DFT results

1. ordered ZnS0.5Se0.5 (P-4m2, #115): PBEsol lowest ω_opt(Γ) (< 0 if imaginary) 69.52 1/cm
2. ordered Mg0.4Hg0.6Se0.2Te0.8 (Imm2, #44): PET-MAD-S 1.6 (machine-learned potential) lowest ω_opt(Γ) (< 0 if imaginary) 20.74 1/cm
3. 3R-CuInO2, -3% biaxial strain in the (0001) plane, other dimensions held: PET-OMat-S (machine-learned potential) lowest ω_opt(Γ) (< 0 if imaginary) 118.7 1/cm
4. TaFeSb (F-43m, #216), on the lattice of VFeSb: LDA lowest ω_opt(Γ) (< 0 if imaginary) 219.1 1/cm
5. WC-type MoN (P-6m2), +2.4% biaxial strain in the (0001) plane, other dimensions held: r2SCAN lowest ω_opt(Γ) (< 0 if imaginary) 434.9 1/cm
6. GaAl3As4 (Amm2), +1.5% uniaxial strain along [100]: PBEsol lowest ω_opt(Γ) (< 0 if imaginary) 63.07 1/cm
7. Hg2HfSe4 (I-4, #82): RPBE lowest ω_opt(Γ) (< 0 if imaginary) 28.86 1/cm
8. Mn6InSnC2 (P4/mmm, #123): SevenNet-0 (machine-learned potential) lowest ω_opt(Γ) (< 0 if imaginary) 46.84 1/cm
9. ordered Ge2.5Si0.5N4 (R-3m, #166): PBEsol lowest ω_opt(Γ) (< 0 if imaginary) 149.2 1/cm, average electronic part of the relative permittivity 6.552, static refractive index n(0) averaged over directions 2.560, signed birefringence (nε − nω) -0.020
10. KNaTe (Pnma, #62), on the lattice of KNaSe: PBEsol lowest ω_opt(Γ) (< 0 if imaginary) 47.34 1/cm, average electronic part of the relative permittivity 4.643, static refractive index n(0) averaged over directions 2.155
11. Li2TaSbO6 (R-3, #148): SevenNet-0 (machine-learned potential) lowest ω_opt(Γ) (< 0 if imaginary) -45.53 1/cm
12. HfSnO4 (Cmmm, #65): PBE lowest ω_opt(Γ) (< 0 if imaginary) 117.2 1/cm, average electronic part of the relative permittivity 4.527, static refractive index n(0) averaged over directions 2.128
13. ordered Sn0.2Si0.8C (P3m1, #156): PBEsol lowest ω_opt(Γ) (< 0 if imaginary) 100.4 1/cm
14. rock-salt SnP (Fm-3m), -1.5% uniaxial strain along [001]: MACE-MPA-0 (machine-learned potential) lowest ω_opt(Γ) (< 0 if imaginary) 108.3 1/cm
15. CrW3C2N2 (Fmm2, #42): PBEsol lowest ω_opt(Γ) (< 0 if imaginary) 161.9 1/cm
16. α-GaN, +2% biaxial strain in the (0001) plane: Stillinger-Weber (force field) lowest ω_opt(Γ) (< 0 if imaginary) 170.4 1/cm
17. Cs2LiInBr6 (Fm-3m, #225): PBE+D3 lowest ω_opt(Γ) (< 0 if imaginary) 34.53 1/cm
18. galena (PbS) (Fm-3m, #225), -0.5% biaxial strain in the (001) plane: PET-OMat-S (machine-learned potential) lowest ω_opt(Γ) (< 0 if imaginary) 40.48 1/cm
19. Bi2Te2S (R-3m): PBE+D3(BJ) lowest ω_opt(Γ) (< 0 if imaginary) 40.83 1/cm
20. Sc2In2Al3N7 (R3m, #160): SevenNet-0 (machine-learned potential) lowest ω_opt(Γ) (< 0 if imaginary) 64.00 1/cm
21. SnO, isolated sheet, -0.5% biaxial strain in its plane: PBE (remark: doubtful: the differences between the cells may be largely numerical noise or rounding) lowest ω_opt(Γ) (< 0 if imaginary) 86.95 1/cm
22. MgSiN2 (P3m1, #156): PBEsol lowest ω_opt(Γ) (< 0 if imaginary) 201.3 1/cm
23. TlBiW2O6 (Pmm2): PET-OMat-S (machine-learned potential) lowest ω_opt(Γ) (< 0 if imaginary) 16.45 1/cm
24. W3ReFe8 (P3m1): SevenNet-0 (machine-learned potential) lowest ω_opt(Γ) (< 0 if imaginary) 33.92 1/cm
25. CdZn4S4Se (R3m): MACE-MPA-0 (machine-learned potential) lowest ω_opt(Γ) (< 0 if imaginary) 34.61 1/cm
26. AlN, isolated sheet: LDA lowest ω_opt(Γ) (< 0 if imaginary) 438.7 1/cm
27. Li6GeWS8 (P-42m, #111): PET-MAD-S 1.6 (machine-learned potential) lowest ω_opt(Γ) (< 0 if imaginary) 25.18 1/cm
28. PbCdI4 (P3m1, #156), +3.6% biaxial strain in the (0001) plane, other dimensions held: PET-OMAD-S+D3(BJ) (machine-learned potential) lowest ω_opt(Γ) (< 0 if imaginary) 16.04 1/cm
29. InGaS2 (P-6m2): PBE+D3(BJ) lowest ω_opt(Γ) (< 0 if imaginary) 13.35 1/cm
30. BiSbO4 (Cmmm, #65): SevenNet-l3i5+D3(BJ) (machine-learned potential) lowest ω_opt(Γ) (< 0 if imaginary) 76.13 1/cm
31. D022 ZrAl3 (I4/mmm): PBE lowest ω_opt(Γ) (< 0 if imaginary) 126.4 1/cm
32. MgScSe2I (I-4m2, #119), at 6 GPa: PET-OMAD-S+D3(BJ) (machine-learned potential) lowest ω_opt(Γ) (< 0 if imaginary) -49.06 1/cm